Computed values

4H-silicon carbide, Ge<sub>Si</sub>, 4H, hexagonal silicon site, neutral charge state
functional: PBEsol (partly with r2SCAN force constants) + T-matrix
remark: not checked against measurements
lowest frequency of resonant phonon scattering, identified from phase shifts, sharp or broad: 6.4 THz